Simulation summary

(010) NiZrSi₂ surface in Pmn2₁, 11.4 Å film by DFT-PBE -> average nearest-neighbor distance 2.442 angstrom, distance between the top and bottom atomic planes of the slab 9.616 angstrom, shortest interatomic distance d_min 2.325 angstrom
AsSbI₆ in R3, two-dimensional structure, 1 layer by PBE+D3(BJ) -> CBM depth below vacuum 3.94 eV
GeBi2Se4 in R3m by DFT-HSE06 -> calculated Eg (direct) 0.472 eV
Cu₄SeSO₁₀ in Cm by revPBE+D3(BJ) (remark: doubtful: it includes the strain energy of another functional's geometry) -> ΔH_mix relative to Cu₂SO₅ (C2/m) and Cu₂SeO₅ (C2/m) -1.989 meV/atom
NbTaAsP in Imm2 by revPBE -> electronic DOS in a window of about ±0.2 eV centered on the Fermi energy 0.138 states/eV per atom
Y3InAl4O12 in R3 by DFT-PBEsol -> volume 11.1 Å³/atom
Ni₇Co₂Mn₃ in P2/m by DFT-PBEsol -> electronic DOS in a window of about ±0.4 eV centered on the Fermi energy 1.295 states/eV per atom, electron spin polarization in an energy window around EF 21.00 %, largest local magnetic moment (spin contribution) 2.732 Bohr magnetons
(110) CdAg₅Mg₄ surface in P4/mmm, 7.1 Å film by r2SCAN+rVV10 -> electronic DOS in a window of about ±0.2 eV centered on the Fermi energy 0.342 states/eV per atom
W₂ZrHf₂N₅ in Imm2 by PET-OMat-S (machine-learned potential) -> volume 11.2 Å³/atom
PdIn in Pm-3m, (110) surface, 11.5 Å film by optB86b-vdW -> vacuum work function 4.69 eV
PbMgO₂ in P4mm, neutral Mg monovacancy (site 1 of 3), 24-atom cell by rev-vdW-DF2 -> mean radial shift ⟨Δr⟩ of the defect's first neighbours (negative if inward) 0.034 angstrom
Pt₂S₂SeTe in Cm by DFT (LDA) -> volume 19.0 Å³/atom